Computed values

crystal; symmetry; theory; E_form [eV/atom]
Ni3CdN; Pm-3m; r2SCAN meta-GGA; -0.10